Computed values

Task: estimate the PBEsol result for the (11-20) face of trigonal BaGa4Sn (P3m1) (9.5 Å thick).
Answer: mean distance to the nearest neighbour 2.816 Å, distance between the film's outermost nuclei 7.595 Å and shortest distance between two atoms 2.617 Å

Task: estimate the EAM (force field) result for cubic FeW3 (Fm-3m).
Answer: lowest optical phonon at the zone centre (negative if imaginary) 188.9 cm⁻¹

Q: What does PBE give for orthorhombic Ba4SnPbO8 (Cmmm) (remark: doubtful: the cell and its end members may not have kept one structure)?
A: The energy of mixing from Ba2PbO4 and Ba2SnO4 in the I4/mmm structure is 0.920 meV/atom.

Q: What does r²SCAN give for a neutral Ti-on-Hf antisite (next to 4 C and 2 N) in Hf2Ti4C3N3 (P1) (24-atom cell)?
A: The density of states within about 0.4 eV of the Fermi level is 0.303 states/eV per atom.